Computed values

Calculations on the etch step (*N)2(*NH)SiF + HF(g) + H2O(g) → (*N)2SiF2···*NH2 + H2O(g) (HF adding across the Si-N back bond (to *NH), with H2O as the proton's relay; biaxially strained by -4%) on β-Si3N4(0001) with 6.0 NH2 and 6.0 NH per nm² (1.38 nm² cell) with rev-vdW-DF2//r2SCAN+rVV10 (remark: not checked against measurements) yield a co-adsorption energy of both molecules before reaction (negative if bound) of -1.34 eV.
With binary-encounter-Bethe (BEB) theory on G0W0 levels//ωB97X-D3(BJ), we obtain for gaseous GeCl2(NMe2)2 (name: dichlorobis(dimethylamino)germane) (remark: not checked against measurements) a total electron-impact ionization cross section at 70 eV of 26.8 Å², a total electron-impact ionization cross section at 100 eV of 25.8 Å², a total electron-impact ionization cross section at 200 eV of 20.2 Å², a total electron-impact ionization cross section at 500 eV of 11.7 Å² and a total electron-impact ionization cross section at 1000 eV of 7.04 Å².
Calculations on the band of the antisymmetric Mo-F stretch of F bonded to Mo and W (mixed with the W-F stretch of F bonded to Mo and W; 2 modes per cell) at the reacting site after the step MoF6 → MoF5* + F* on W(110) with no preadsorbed species (1.1 nm² surface cell) with r2SCAN+rVV10 (remark: not checked against measurements; the product may have lower forms) yield an infrared intensity (per cell, field normal to the surface) of 0.4 km/mol.
With LAK ΔSCF on r2SCAN geometries, we obtain for the O atom (of those within 4 Å) whose 1s level changes most at an O vacancy holding one H (charge -1; with two electrons trapped on metals) in amorphous InGaZnO4 (remark: not checked against measurements; a learned potential made the glass; most sites may ionize in a larger cell; some sites aren't minima in HSE06; some sites include a lasting rearrangement of the glass; most sites are probably less stable than at charge +1) a scatter (1σ) of the core-level O 1s binding-energy shift (over 66 sites) of 0.48 eV.
Calculations on Na on W's site in amorphous W50Si20N30 (mean over sites) with DFT (r2SCAN) (remark: not checked against measurements; a learned potential made the glass; only 1 site gave a value; sites were chosen for an easy hop of the host's atom) yield a barrier to hop into a neighbouring W vacancy of 0.81 eV.
With PBEsol on HSE06 geometries, we obtain for the Y(La)-O(i) associate in hexagonal La2O3 (charge -1, spin 1/2, about Cs symmetry, nucleus: Y with 7 O at 2.17 to 3.03 Å, part of the defect, 2.17 Å from the atom with the most spin) (remark: this charge is never the stable one; the isotropic part lacks core polarization) an isotropic ⁸⁹Y hyperfine coupling a of 1.34 MHz and an axial ⁸⁹Y hyperfine coupling b (A∥ = a + 2b) of -0.85 MHz.
Calculations on adsorbed CHOH on Mo(110) with preadsorbed N(CH3)2 at 2.7 per nm² (supercell area of 1.12 nm²) with rev-vdW-DF2 (remark: this method missed its lab check on clean surfaces) yield a formation energy (against CH4(g), H2O(g) and H2(g)) of 0.95 eV.
Calculations on the SiH2I–I bond-breaking step SiH2I2* → SiH2I* + I* on Si-terminated TaSi2(10-12) with 7.9 CH3O nm⁻² preadsorbed (supercell area of 1.53 nm²) with optB88-vdW//rev-vdW-DF2 (remark: the same calculation in rev-vdW-DF2 missed its lab check on clean surfaces' barriers; the surface itself rearranges; the layer rearranges into a lower form than its reference; an adsorbed state may be short-lived; it may split as it lands; the layer has a lower arrangement that the search missed; counts from the reactant's rearranged layer; the top may be too high, as its layer is in a higher form than the reactant's; the search may have missed a lower arrangement of the layer; may include a further rebuilding of the surface; the barrier may be far too high, as the top wasn't joined to the reactant; no saddle, as the path falls straight to the products; further bonds break past the saddle) yield an energy of the proposed path's top above the adsorbed reactant of 1.39 eV.
Calculations on a Co atom (bonded to 5 C, and to Cu of the surface; one of 2 alike) of intact adsorbed Co2(CO)8 on bare (111)-oriented copper surface (surface concentration Γ = 1.14 nm⁻²) with r2SCAN on r2SCAN+rVV10 geometries (remark: at best metastable, as a reacted form is lower) yield a Bader charge of Co (ground state) of 0.55 e, a Bader charge of Co (with the core hole, counting its charge) of 0.42 e and an adsorbate's gain of Bader electrons with the core hole (which overstates the charge transfer) of 0.97.
With HSE06 on r2SCAN geometries, we obtain for an Zn atom inserted into amorphous Si2N2O (mean of per-cell minimum-energy sites) (remark: not checked against measurements; a learned potential made the glass; the guest binds to a flaw of the glass in some cells) a transition level above valence band (+2/0) of 1.75 eV.
Calculations on SiHCl3* ⟶ SiCl3* + H* on a 15.8 nm⁻² Si-precovered, Si-terminated PtSi(011) surface (b < a < c) (supercell area of 1.58 nm²) with r2SCAN+rVV10//rev-vdW-DF2 (remark: the same calculation in rev-vdW-DF2 missed its lab check on clean surfaces' barriers; the saddle has no imaginary mode on a rigid slab; the search may have missed a lower arrangement of the layer; the clean surface was searched harder than the layer; it binds differently on the clean surface) yield an energy of the transition state less that on the clean surface, both relative to the gas of 0.35 eV.
Calculations on a Cl-on-C substitution adjacent to a vanadium-on-Si substitution in 4H-SiC (most stable geometry for each charge state) with DD-r2SCAN (remark: the spin is unsure; not checked against measurements) yield a relaxation volume (charge +1, Fermi level at the valence band top) of 15.1 Å³, a relaxation volume (charge +1, Fermi level at the conduction band bottom) of 15.6 Å³, a slope of the formation energy with tensile biaxial strain in the (001) plane (charge +1, Fermi level at the valence band top) of -547 meV/%, a slope of the formation energy with tensile strain under uniaxial stress along [100] (charge +1, Fermi level at the valence band top, minimum over orientations) of -223 meV/% and a slope of the formation energy with tensile strain under uniaxial stress along [100] (charge +1, Fermi level at the valence band top, maximum over orientations) of -208 meV/%.